Task: estimate the r²SCAN+rVV10//rev-vdW-DF2 result for the reaction TiCpCl3* + Si* → TiCpCl2* + SiCl* on Si-terminated C49-TiSi2(021) (axes a < c < b) (remark: this method puts whole depositions too far uphill; the surface itself rearranges).
Answer: Δ_rE for separately adsorbed species -1.63 eV

Q: What does transition-state theory on PBEsol give for a single Rh adatom at a B-type step on Rh(111) with 50% Si in the edge row, at every other site (remark: the same calculation in r2SCAN+rVV10 missed its lab check on barriers; the added element's arrangement is assumed)?
A: The per-path rate constant for interlayer hopping down the step at 25 °C is 620000 s⁻¹, the per-path rate constant for interlayer hopping down the step at 100 °C is 1.2e+07 s⁻¹, the per-path rate constant for interlayer hopping down the step at 250 °C is 3.8e+08 s⁻¹ and the per-path rate constant for interlayer hopping down the step at 400 °C is 2.5e+09 s⁻¹.

Task: estimate the B3LYP-D4/C-PCM result for the third transition state in the aqueous oxidation of the Ge-Si bond of GeH2(SiH3)-SiH3 (a cluster model of SiGe) by H2O2 with NH3 (3 further explicit waters, etchant at 1 mol/L, its parts already together, multistep oxidation; at this point: Ge-O forms, O-O breaks and 2 H transfers) (remark: the vibrations don't confirm a saddle).
Answer: Ge–Si(leaving group) distance 3.334 Å, magnitude of the imaginary wavenumber 30 cm-1, germanium–oxygen separation along the forming bond 3.269 Å and angle θ between the incipient bond and the bond to the leaving group (LG) 30 degrees

Q: What does ωB97M-V/C-PCM//B3LYP-D4 give for the breaking of the Si-C bond in a cluster model of SiC or SiCO, Si(CH2SiH3)(OH)2-CH2SiH3, through acid hydrolysis with H3O⁺ in water (3 further explicit waters, etchant at 1 mol/L, direct path with no adduct) (remark: this method missed its lab check; probably too high, as the hydronium must stay beside the bond)?
A: The ΔG of the reactant complex vs. separated reactants (25 °C) is 27.8 kJ mol⁻¹, the TS1 Gibbs energy minus the sum of the isolated reactant Gibbs energies (H transfer, T = 25 °C) is 153.7 kJ mol⁻¹, the free energy ΔG_int at 25 °C of the reaction intermediate prior to bond scission relative to the free reactants is 118.5 kJ mol⁻¹ and the free energy of the product complex with respect to the isolated reactants at 25 °C is -37.5 kJ mol⁻¹.